- near-interfacial V_O defect containing 2 added H atoms, a-HfO2 on a-InGa3Zn2O8, at a depth of 2.0 Å in amorphous HfO2 from interface 1: HISS (remark: one site in one model; shallow levels aren't counted; the passivant doesn't stay bonded at the defect; includes a wider rearrangement of the stack) thermodynamically stable charge state for all Fermi levels in the gap of amorphous InGa3Zn2O8 4 e
- O vacancy in the vicinity of the a-InGa3Zn2O8/a-Al2O3 interface, 1.9 Å from interface 1 in a-Al2O3, coordinated by 2 Al and 1 Ga: r2SCAN (remark: one site in one model; shallow levels aren't counted; a nearby site is lower; a lower state of another sort isn't counted; a lower structure may be missing) thermodynamically stable charge state for all Fermi levels in the gap of amorphous InGa3Zn2O8 2 e